Computed values

HSE06-D3(BJ)//r2SCAN+rVV10 run on non-crystalline SiO2 bearing 4.1 surface OH groups per nm², reaction O-SiMe2Cl* + H2O → O-SiMe2(OH)* + HCl (co-reactant's ligand exchange; following O-H* + SiMe2Cl2 → O-SiMe2Cl* + HCl; the grafted Si is bonded to one O of the surface), 1.45 nm² cell (remark: r2SCAN+rVV10 missed its lab check on barriers; one patch of a glass that a learned potential made) finished: barrier height ΔE‡ referenced to the adsorbed reactant state = 1.00 eV, ΔE_TS (vs. separated reactants) = 0.51 eV, reverse barrier height measured from the adsorbed product state = 0.92 eV
LDA on r2SCAN+rVV10 geometries run on freestanding ZrO2 membrane with (001) faces and 6 cation layers, derived from the antipolar orthorhombic Pbca polymorph, indexed on a 10.1 × 5.3 × 5.1 Å cell, bare, doped with 2 N for O and 1 O vacancy per 53 Å² cell, dopants in the middle layers (remark: not checked against measurements; the doped film is only metastable; includes a rearrangement of a face) finished: energy to dissolve nitrogen, consuming NH3 and producing H2O = 3.090 eV per N, absolute difference in vacuum-level step between the doped and undoped films = 0.70 eV
r2SCAN ΔSCF run on ordered Hf0.5Zr0.5O2 in Pc, tungsten atom occupying a hafnium lattice site complexed with a vacancy on the zirconium sublattice (W_Hf–V_Zr), polar orthorhombic phase, Hf and Zr in alternate (001) planes, charge 0, atom: Zr with 6 O at 1.98 to 2.30 Å, 3.4 Å from the defect (remark: such values missed their lab check, which had only other elements) finished: binding-energy shift of the Zr 3d photoemission peak from its position in the defect-free material = 0.24 eV, initial-state term of ΔE_B(Zr 3d) (defective minus perfect crystal) = 0.27 eV, final-state relaxation contribution to the Zr 3d BE shift from the perfect-lattice value = -0.03 eV
PBE0-D3(BJ) on r2SCAN+rVV10 geometries run on amorphous SiOCN with 11% H (modelled as Si40O40N18C10H14), reaction Si-C + HBr → Si-Br + H-C of one molecule with one Si-C bond, at one 2.03 Å bond picked for a low transition state, with the attacked Si bonded to 1 O, 1 N and 2 C, and the leaving C to 4 Si at angles of 99°, 115° and 116° to the bond (remark: the glass is a bond-switching model; the highest of 2 saddles) finished: theoretical Γ-point band gap of the cell at the transition state = 5.38 eV
transition-state theory on r2SCAN+rVV10 run on clean Ta(110), reaction AlMe3 → AlMe2* + Me* (dissociative adsorption), 1.23 nm² cell (remark: this method missed its lab check on barriers; a barrierless path may exist; a lower path may exist) finished: log10 of the rate constant in s⁻¹ from the adsorbed state at 100 °C = 11.3, log10 of the rate constant in s⁻¹ from the adsorbed state at 200 °C = 11.6, log10 of the rate constant in s⁻¹ from the adsorbed state at 300 °C = 11.8, log10 of the rate constant in s⁻¹ from the adsorbed state at 400 °C = 12.0
rev-vdW-DF2 run on Pd in place of one Mo atom 1.7 Å below the Si-terminated hexagonal MoSi2(10-11) surface (remark: this method missed its lab check on pure metals) finished: formation energy of substitutional Pd on the Mo site (referenced to the elemental solids) = 0.59 eV, energy change on moving the impurity to this site from an equivalent site 4.6 Å below the surface = -0.75 eV
r2SCAN+rVV10 run on amorphous Y2Si2O7, reaction Y-O + NH3 → Y-NH2 + H-O of one molecule with one Y-O bond, at one 2.3 Å bond picked as typical, with the attacked Y bonded to 7 O, and the leaving O to 1 Si and 3 Y at angles of 98°, 105° and 129° to the bond, with the molecule beside it, before it reacts (remark: a learned potential made the glass) finished: net atomic charge on the attacked Y (Bader) = 2.29 e, Bader charge on the leaving O atom = -1.56 e, Bader charge q of the N from the incoming molecule = -1.30 e, Bader charge on the transferred H atom = 0.42 e
DFT (r2SCAN) run on GaP, rhodium atom occupying a gallium lattice site (Rh_Ga), in its lowest form at each charge (remark: the spin is unsure; not checked against measurements) finished: relaxation volume in charge state 0 = -5.4 Å³, biaxial strain coefficient of the defect formation energy ((001) plane, tensile positive), lowest value over all orientations, charge state 0 = -46 meV/%, max. slope of formation energy vs. (001) biaxial tensile strain across orientational variants of the defect, charge 0 = 74 meV/%, lowest slope of formation energy vs. tensile strain among defect orientations, uniaxial stress along [110], charge 0 = -95 meV/%, highest slope of formation energy vs. tensile strain among defect orientations, uniaxial stress along [110], charge 0 = 50 meV/%
ωB97M-V//r2SCAN+rVV10 run on amorphous Al2O3 with 7.2 F per nm², ligand transfer F* + SiCl3(CH3) → Cl* + SiFCl2(CH3), which hands Cl to a top Al atom (originally bonded to 2 O and 2 F), 1.11 nm² cell (remark: not checked against measurements; one patch of a glass that a learned potential made; the surface is metastable, as it has a lower form) finished: ΔE of the deepest bound state found vs. the separated reactants = -1.20 eV, ΔE_r from the lowest-energy bound state found to the separated products = 0.90 eV
DFT (r2SCAN) run on In-Ga-Zn oxide (amorphous, 5:1:6 metal atomic ratio), In atom (bonded to 5 O; 2.74 Å from the defect) at an O vacancy holding two H (charge 0; as one H on metal and a hydroxyl; the missing O was bonded to 2 In and 1 Ga; nearest metals Ga at 1.9 Å, In at 2.3 Å, In at 2.5 Å, Zn at 3.2 Å and Zn at 3.8 Å) (remark: such values missed their lab check, which had only other elements; a learned potential made the glass; it may ionize in a larger cell) finished: quadrupole coupling constant C_Q of ¹¹⁵In = 185 MHz, η (EFG) = 0.74
RPBE on r2SCAN+rVV10 geometries run on one Bi atom on free-standing monolayer graphene with a pore from four removed atoms (one C and its three nearest neighbours) edged by 6 atoms each bearing one H (remark: the same calculation in r2SCAN+rVV10 missed its lab check) finished: binding energy at the most stable site, relative to the free atom (positive = bound) = 0.09 eV, relative energy of the deepest site (zero: adatom on pristine sheet) = -0.20 eV
hybrid DFT (HSE06) run on cristobalite-like GeSe2 in I-42d, phosphorus interstitial defect (P_i) finished: shortest P–Se bond length, q = +3 = 2.42 angstrom